At the r2SCAN level, NbWSe4 in P-6m2 shows an electronic density of states near the Fermi level (within about 0.4 eV) of 0.396 states/eV per atom.
At the PBE level, a substitutional ruthenium impurity at the cobalt site in CoAl in R-3m (1-in-16 replacement) shows an electronic density of states near the Fermi level (within about 0.4 eV) of 0.906 states/eV per atom, a spin polarization near the Fermi level of -23.86 % and a maximum local spin moment of 0.696 Bohr magnetons.
According to r²SCAN+D3(BJ), a substitutional bromine impurity at the tellurium site (next to 3 Hf) in Hf2TiSe4Te2 in P3m1 (12.5% Br substitution) (remark: doubtful) has an electronic density of states near the Fermi level (within about 0.4 eV) of 0.209 states/eV per atom.
At the LDA level, a substitutional indium impurity at the silicon site (next to 1 Ge and 3 Sn) in Si2GeSn in P3m1 (12.5% In substitution) shows an electronic density of states near the Fermi level (within about 0.4 eV) of 0.161 states/eV per atom.
At the rev-vdW-DF2 level, Bi substituting for Se (site 2 of 4) in Pt5S2Se8 in P-3m1 (1 in 32) shows an electronic density of states near the Fermi level (within about 0.4 eV) of 0.248 states/eV per atom.
According to PBE+D4, P substituting for S (site 3 of 4) in Cu5ZnS4Te2 in P3m1 (25% P) has an electronic density of states near the Fermi level (within about 0.4 eV) of 0.448 states/eV per atom.
According to r2SCAN, a substitutional hafnium impurity at the titanium site (10-fold site) in ZrTiGe2Si2 in P2 (16.7% Hf substitution) has an electronic density of states near the Fermi level (within about 0.4 eV) of 0.335 states/eV per atom.
According to r2SCAN, Zr3Se4Te2 in P3m1 has an electronic density of states near the Fermi level (within about 0.4 eV) of 0.145 states/eV per atom.
At the LDA level, VMoN2 in P-3m1 shows an electronic density of states near the Fermi level (within about 0.4 eV) of 0.460 states/eV per atom.
At the PBE level, a neutral missing zinc atom in PdZn in R-3m (32 atoms/cell) shows an electronic density of states near the Fermi level (within about 0.4 eV) of 0.372 states/eV per atom.
According to PBE, a substitutional arsenic impurity at the germanium site (site 1 of 3) in SnSi5C3Ge3 in P1 (1-in-6 replacement) has an electronic density of states near the Fermi level (within about 0.4 eV) of 0.165 states/eV per atom.
According to RPBE, a substitutional barium impurity at the lanthanum site (next to 2 C) in La6In2CO in P4/mmm (16.7% Ba substitution) has an electronic density of states near the Fermi level (within about 0.4 eV) of 0.673 states/eV per atom.
According to PBEsol, IrCuAl4 in I422 has an electronic density of states near the Fermi level (within about 0.4 eV) of 0.404 states/eV per atom.
According to LDA, a substitutional cobalt impurity at the nickel site in fluorite-type NiSi2 (1-in-16 replacement) (remark: doubtful) has an electronic density of states near the Fermi level (within about 0.4 eV) of 0.310 states/eV per atom.
At the r²SCAN+rVV10 level, a neutral missing copper atom in WMoCuAl5 in P4/mmm (32 atoms/cell) shows an electronic density of states near the Fermi level (within about 0.4 eV) of 0.155 states/eV per atom.
At the PBEsol level, AlGaAs2 in P4/mmm shows an electronic density of states near the Fermi level (within about 0.4 eV) of 0.443 states/eV per atom and a mixing energy relative to AlAs and GaAs in the Fm-3m structure of 4.503 meV atom⁻¹.
According to PBE, neutral interstitial hydrogen in bcc Mo (32 atoms/cell) has an electronic density of states near the Fermi level (within about 0.4 eV) of 0.664 states/eV per atom.
According to r2SCAN, Co3PtSi4 in R3 has an electronic density of states near the Fermi level (within about 0.4 eV) of 0.348 states/eV per atom.
According to r2SCAN, a substitutional tantalum impurity at the hafnium site in Hf2CO in R-3m (1-in-14 replacement) has an electronic density of states near the Fermi level (within about 0.4 eV) of 0.270 states/eV per atom.
According to revPBE, a neutral Si vacancy in NbSiC2 in R3m (28-atom cell) has an electronic density of states near the Fermi level (within about 0.4 eV) of 0.291 states/eV per atom.
According to PBE, Sr2CdHg in Fm-3m has an electronic density of states near the Fermi level (within about 0.4 eV) of 0.722 states/eV per atom, a Drude plasma energy ħω_p averaged over directions of 4.614 eV, a directionally averaged resistivity–mean free path product of 15.59 10⁻¹⁶ Ω m² and a mixing energy relative to SrCd and SrHg in the Pm-3m structure of 3.636 meV atom⁻¹.
At the rVV10 level, TaWSe4 in C2/m (remark: doubtful) shows an electronic density of states near the Fermi level (within about 0.4 eV) of 0.453 states/eV per atom.
According to PBEsol, a neutral missing ruthenium atom in RuNiGe4 in R-3m (24 atoms/cell) has an electronic density of states near the Fermi level (within about 0.4 eV) of 0.475 states/eV per atom.
At the rev-vdW-DF2 level, a neutral missing silicon atom (site 2 of 4) in ZrTiSi4 in Amm2 (30 atoms/cell) shows an electronic density of states near the Fermi level (within about 0.4 eV) of 0.301 states/eV per atom.
According to r²SCAN+D3(BJ), neutral interstitial hydrogen in Li2Ca in Fd-3m (24 atoms/cell) has an electronic density of states near the Fermi level (within about 0.4 eV) of 0.637 states/eV per atom.
According to r2SCAN, HfScW2V2 in Imm2 has an electronic density of states near the Fermi level (within about 0.4 eV) of 1.524 states/eV per atom.
At the PBE level, a neutral Ga vacancy (next to 8 Ga, 3 Nb and 1 Ta) in TaNbGa6 in C2/m (24-atom cell) shows an electronic density of states near the Fermi level (within about 0.4 eV) of 0.318 states/eV per atom.
According to r2SCAN, IrO2 in Pa-3 (remark: doubtful) has an electronic density of states near the Fermi level (within about 0.4 eV) of 0.612 states/eV per atom.
At the PBE level, a substitutional cadmium impurity at the aluminum site in Co2NiAl in I4/mmm (20% Cd substitution) shows an electronic density of states near the Fermi level (within about 0.4 eV) of 1.137 states/eV per atom, a spin polarization near the Fermi level of -67.25 %, a net spin magnetic moment per cell of 16.44 Bohr magnetons and a maximum local spin moment of 1.505 Bohr magnetons.
According to r²SCAN+SOC, TaWN2 in Pmm2 has an electronic density of states near the Fermi level (within about 0.4 eV) of 0.364 states/eV per atom.
At the LDA level, C14 ZrAl2 in P63/mmc shows an electronic density of states near the Fermi level (within about 0.4 eV) of 0.383 states/eV per atom.
At the PBE level, MnBi(11-20) surface in P63/mmc (6.5 Å thick film) shows an electronic density of states near the Fermi level (within about 0.4 eV) of 0.624 states/eV per atom, a spin polarization near the Fermi level of -17.78 % and a maximum local spin moment of 3.668 Bohr magnetons.